anti-CdI2-type Ag<sub>2</sub>F(10-10) surface, 10.2 Å film | r2SCAN+D3(BJ) (remark: doubtful: it includes the strain energy of another functional's geometry) | surface energy 1.00 J m-2
LaNi2Ge2 (I4/mmm), (100) surface, 4.2 Å film | PET-OMat-S (machine-learned potential) | surface energy 1.10 J m-2